Computed values

trigonal Li8AlN (space group P3m1), compare: mixture | RPBE | volume in RPBE: 18.82 Å³ per atom | formation energy in RPBE: -0.203 eV per atom